Calculations on the etch step (*O)3SiF + H2O(g) → (*O)2SiF(OH) + *OH (H2O breaking the Si-O back bond) on α-cristobalite SiO2(101) with 4.9 NH2 per nm² (1.63 nm² cell) with r²SCAN+rVV10 (remark: the surface is metastable, as it has a lower form) yield a new Si-O bond length in the product of 1.63 Å and a new O-H bond length in the product of 0.97 Å.